DFT results

According to rev-vdW-DF2, the reaction AlCpCl2* → AlCl2* + (Cp)* on Al/Cu-terminated θ-CuAl2(101) (remark: this method missed its lab check) has an activation energy from the adsorbed reactant of 0.57 eV and a transition-state energy relative to the gas-phase reactant of -1.10 eV.